First-principles data

When near-interface H interstitial in SiO2/Ge(001) (4.2 Å into the Ge from interface 2, bonded to 2 Ge at charge +1, bonded to 1 Ge at charge -1) is calculated with DFT-HSE06 (remark: one site in one model; shallow levels aren't counted; its depth differs with its charge), the stable defect charge at EF − EV = 0, with EV that of Ge is 1 e and the defect charge state with the Fermi level at the Ge conduction band edge is -1 e. When near-interface H interstitial in GeO2/Ge(001) (2.5 Å into the Ge from interface 2, bonded to 1 O at charge +1, bonded to 1 Ge at charge -1) is calculated with DFT-r2SCAN (remark: one site in one model; shallow levels aren't counted; includes a wider rearrangement of the stack; its depth differs with its charge), the stable defect charge at EF − EV = 0, with EV that of Ge is 1 e and the defect charge state with the Fermi level at the Ge conduction band edge is -1 e. When near-interface H interstitial in HfO2/Ge(001) (1.2 Å into the Ge from interface 2, the lower (001) face of Ge against HfO2, bonded to 1 O at charge +1, bonded to 1 O at charge -1) is calculated with DFT-HSE06 (remark: one site in one model; shallow levels aren't counted; includes a wider rearrangement of the stack; the H stays a proton, with its electrons on the stack's own atoms; its depth differs with its charge), the stable defect charge at EF − EV = 0, with EV that of Ge is 1 e and the defect charge state with the Fermi level at the Ge conduction band edge is -1 e. We ran DFT-r2SCAN on near-interface H interstitial in Al2O3/Ge(001) (7.0 Å into the Ge from interface 2, the lower (001) face of Ge against Al2O3, bonded to 2 Ge at charge +1, bonded to 1 Ge at charge -1) (remark: one site in one model; shallow levels aren't counted) and found that its stable defect charge at EF − EV = 0, with EV that of Ge is 1 e and its defect charge state with the Fermi level at the Ge conduction band edge is -1 e.